θ-TaN (P6̄m2), (112̄0) face, 7.4 Å film by DFT (PBE) → workfunction 4.42 eV [experiment: TaN (phase not stated): work function = 4.3 eV (film, approximate, gate metal)]